DFT results

| Compound | Space group | System | Theory | Remark | Result | expt. |
|---|---|---|---|---|---|---|
| InGeF<sub>3</sub> | Cm | - | r2SCAN+rVV10 | - | 5s-projected electron count per In site in the occupied bands 1.8; mean energy of the filled indium 5s states measured from the valence band edge -1.97 eV; 5p-projected electron count per In site in the occupied bands 0.6; mean energy of the filled indium 5p states measured from the valence band edge -3.65 eV; 4s-projected electron count per Ge site in the occupied bands 1.5; mean energy of the filled germanium 4s states measured from the valence band edge -4.99 eV | - |
| RbHgPd<sub>2</sub>F<sub>8</sub> | P-1 | - | r2SCAN | - | saturation magnetization 0.059 T | - |
| Ti<sub>2</sub>Cr<sub>4</sub>Ga<sub>3</sub>C<sub>3</sub> | C2/c | - | r2SCAN | - | Cr–C nearest-neighbor distance 1.98 Å; Ti–C nearest-neighbor distance 2.10 Å; Cr–Ga nearest-neighbor distance 2.67 Å | - |
| Rb2Li2GeS4 | C2/c | - | r2SCAN+rVV10 | - | electron density-of-states effective mass 0.64 m0; effective density of states in the conduction band at 300 K 1.3e+19 cm⁻³; splitting between the lowest and second-lowest conduction bands 0.40 eV; effective mass of a hole (m*<sub>h</sub>) 3.1 m0; hole density-of-states effective mass 3.9 m0; effective DOS N<sub>v</sub> (T = 300 K) 2e+20 cm⁻³ | - |
| CaYAgAl | F-43m | - | r2SCAN | - | DOS(E<sub>F</sub>) 0.58 per eV per atom | - |
| LaPdAg<sub>2</sub>In<sub>4</sub> | R-3m | - | r2SCAN | - | imaginary part of the interband dielectric function at 0.5 eV 71; imaginary part of the interband dielectric function at 0.75 eV 38; imaginary part of the interband dielectric function at 1 eV 24; imaginary part of the interband dielectric function at 1.25 eV 24; imaginary part of the interband dielectric function at 1.5 eV 20; imaginary part of the interband dielectric function at 2 eV 23 | - |
| BaPtP | P2<sub>1</sub>3 | - | r2SCAN | - | imaginary part of the interband dielectric function at 3 eV 11; imaginary part of the interband dielectric function at 5 eV 5.7 | - |
| Sc<sub>4</sub>InGeC<sub>2</sub> | P-6m2 | - | r2SCAN | - | barycentre of the filled part of the Ge 4s band referenced to the Fermi energy -7.95 eV; 4p-projected electron count per Ge site in the occupied bands 2.9; barycentre of the filled part of the Ge 4p band referenced to the Fermi energy -1.99 eV; 2p-projected electron count per C site in the occupied bands 3.5; barycentre of the filled part of the C 2p band referenced to the Fermi energy -1.95 eV | - |
| SrAgPuS<sub>3</sub> | Cmcm | - | r2SCAN | - | saturation magnetization 0.41 T | - |
| LiPb<sub>2</sub>BiSe<sub>4</sub> | P2/m | - | r2SCAN+rVV10 shifted to the HSE06 gap | - | calculated absorption threshold measured from the band-gap energy 0.51 eV; direct-transition absorption onset at α = 10 × 10⁴ cm⁻¹ 1.49 eV; direct absorption coefficient at 589 nm 50 per μm; ideal solar cell efficiency for a 0.5 μm thick absorber with direct absorption only 7.1 % | - |
| Mg<sub>6</sub>GaBi | Amm2 | - | r2SCAN | - | magnitude of the Bi quadrupole coupling constant 149 MHz; Bi NQR frequency ν<sub>NQR</sub> (highest line) 24.1 MHz | - |
| La<sub>2</sub>Ni<sub>3</sub>IrGe<sub>4</sub> | P4mm | - | r2SCAN | - | average La Bader charge 1.57 e; average Ni Bader charge -0.38 e; average Ir Bader charge -1.29 e; average Ge Bader charge -0.18 e | - |
| ErCr<sub>6</sub>Ge<sub>6</sub> | Amm2 | - | r2SCAN | - | atomic volume 16 Å3/atom | - |
| CdO | P6<sub>3</sub>/mmc | - | HSE06 | - | calculated band gap 1.1 eV | CdO (Fm-3m): optical gap 2.5 eV (direct) |
| tetragonal ThAs<sub>2</sub> | - | - | r2SCAN | - | unscreened free-electron (Drude) plasma energy 5.00 eV; lowest unscreened intraband plasma energy over electric-field directions 3.19 eV; lowest bulk plasmon energy 16.86 eV; solar absorptance at zero transmittance 48 %; light transmittance τ<sub>v</sub> of a 10 nm layer 48 %; bandwidth of hyperbolic dispersion 0.00 eV | - |
| SrCu<sub>4</sub>Bi | F-43m | - | r2SCAN | - | σ<sub>abs</sub>/V for a small spherical nanoparticle in water at λ = 400–700 nm 14 μm²/μm³; σ<sub>abs</sub>/V for a small spherical nanoparticle in water at λ = 700–1350 nm 3.2 μm²/μm³ | - |
| RbHgSnTe<sub>3</sub> | Cmcm | - | r2SCAN+rVV10 | - | imaginary part of the interband dielectric function at 0.5 eV 0.85; imaginary part of the interband dielectric function at 0.75 eV 3.3; imaginary part of the interband dielectric function at 1 eV 4.0; imaginary part of the interband dielectric function at 1.25 eV 4.5; imaginary part of the interband dielectric function at 1.5 eV 5.5; imaginary part of the interband dielectric function at 2 eV 6.2 | - |
| CaAgAlF6 | P-31c | - | r2SCAN+SOC | - | spin splitting of the valence band 0.00 meV; α (VB spin splitting) 0.00 eV Å; magnitude of the conduction-band spin splitting 0.00 meV; coefficient α of the linear-in-k spin splitting in the conduction band 0.00 eV Å | - |
| YPd<sub>2</sub>Au<sub>6</sub> | C2/m | - | r2SCAN | - | unscreened free-electron (Drude) plasma energy 5.23 eV; lowest unscreened intraband plasma energy over electric-field directions 4.53 eV; plasmonic quality factor −ε<sub>1</sub>/ε<sub>2</sub> at 633 nm 0.29; solar absorptance at zero transmittance 37 %; light transmittance τ<sub>v</sub> of a 10 nm layer 30 %; bandwidth of hyperbolic dispersion 0.00 eV | - |
| SmOs<sub>4</sub>B<sub>4</sub> | P4<sub>2</sub>/n | - | r2SCAN | metallic, and in good metals electrons carry most of the heat | electron thermal conductivity k<sub>e</sub> at 300 K (WF law) 3.3 W m-1 K-1; B/G 2.63; P-wave velocity V<sub>P</sub> 5.45 km s⁻¹; shear-wave speed c<sub>s</sub> 2.74 km s⁻¹; average sound speed v<sub>avg</sub> 3.07 km s⁻¹; θ<sub>Debye</sub> 392 K; minimum lattice thermal conductivity κ<sub>min</sub> 1.1 W m-1 K-1 | - |
| NiSc2B4O10 | P21/c | - | r2SCAN+U | - | 2p-projected electron count per O site in the occupied bands 4.9; mean energy of the filled oxygen 2p states measured from the valence band edge -3.84 eV | - |
| Pt<sub>2</sub>Zn | C2/m | - | r2SCAN | - | V<sub>zz</sub>(Zn) 1.56 ×10²¹ V/m²; Zn quadrupolar asymmetry parameter η<sub>Q</sub> 0.77; magnitude of the Zn quadrupole coupling constant 4.61 MHz; Zn NQR frequency ν<sub>NQR</sub> (highest line) 1.27 MHz | - |
| Cs<sub>2</sub>MnZrSe<sub>4</sub> | Fddd | - | r2SCAN+rVV10 | - | mean Bader basin volume V<sub>Bader</sub> of Cs 40.9 Å³; mean Bader basin volume V<sub>Bader</sub> of Mn 15.2 Å³; mean Bader basin volume V<sub>Bader</sub> of Zr 15.7 Å³; mean Bader basin volume V<sub>Bader</sub> of Se 43.5 Å³ | - |
| Y5ScIr6 | Cmmm | - | r2SCAN | - | reflectance dip wavelength 430 nm; R at the reflectance dip 30 % | - |
| Ce<sub>2</sub>Rh<sub>2</sub>Ga | C2/c | - | r2SCAN | - | Rh–Ga nearest-neighbor distance 2.58 Å; Ce–Rh nearest-neighbor distance 2.75 Å | - |
| double perovskite Sr<sub>2</sub>CaMoO<sub>6</sub> | - | - | r2SCAN | - | magnitude of the Ca quadrupole coupling constant 0.537 MHz; Ca NQR frequency ν<sub>NQR</sub> (highest line) 0.109 MHz; V<sub>zz</sub>(Mo) -1.23 ×10²¹ V/m²; Mo quadrupolar asymmetry parameter η<sub>Q</sub> 0.96; magnitude of the Mo quadrupole coupling constant 0.656 MHz; Mo NQR frequency ν<sub>NQR</sub> (highest line) 0.175 MHz | - |
| Sc3Cu4Sn4 | Immm | 119Sn Mössbauer spectrum | r2SCAN | - | mean IS (vs. CaSnO<sub>3</sub> or SnO<sub>2</sub>) 1.65 mm/s | - |
| YGa<sub>3</sub> | P6<sub>3</sub>/mmc | - | r2SCAN | - | 4d-projected electron count per Y site in the occupied bands 2.3; barycentre of the filled part of the Y 4d band referenced to the Fermi energy -2.50 eV; 4s-projected electron count per Ga site in the occupied bands 1.1; barycentre of the filled part of the Ga 4s band referenced to the Fermi energy -6.21 eV; 4p-projected electron count per Ga site in the occupied bands 2.0; barycentre of the filled part of the Ga 4p band referenced to the Fermi energy -3.54 eV | - |
| Tl<sub>2</sub>BeGeTe<sub>4</sub> | I-42m | - | r2SCAN+SOC | - | E<sub>g</sub> (r2SCAN+SOC) 0.47 eV | - |
| AgScNpSe4 | Imma | - | HSE06 | - | calculated minimum direct band gap 1.89 eV | - |
| Ti<sub>3</sub>VGa<sub>2</sub> | Cmmm | - | r2SCAN | - | Re(ε) at 633 nm 3.7; imaginary part of the dielectric constant at a wavelength of 633 nm 23 | - |
| ordered Ag<sub>3</sub>In<sub>0.5</sub>Ga<sub>0.5</sub> | P4/mmm | - | r2SCAN | - | shear modulus of elasticity 21.5 GPa; elastic modulus 60.0 GPa; Poisson coefficient 0.39; density 9.78 g/cm3; B 94.3 GPa; elastic anisotropy (universal index) 4.0 | - |